Computed values

We ran HSE06 on Te at a substitutional site (TeSi) in silicon-I (neutral charge state) (remark: rough, as its electronic state depends on the k-points; the force constants are rough) and found that its on-site force constant of Te (softest direction) is 8.3 eV/Å², its on-site force constant of Te (intermediate direction) is 8.3 eV/Å² and its on-site force constant of Te (stiffest direction) is 9.4 eV/Å².
We ran PBEsol on Te at a substitutional site (TeC) in carbon (space group Fd3̄m) (q = +1, 1 unpaired spin) (remark: from a small supercell, whose images affect the defect strongly) and found that its on-site force constant of Te (softest direction) is 44.2 eV/Å², its on-site force constant of Te (intermediate direction) is 54.9 eV/Å² and its on-site force constant of Te (stiffest direction) is 56.3 eV/Å².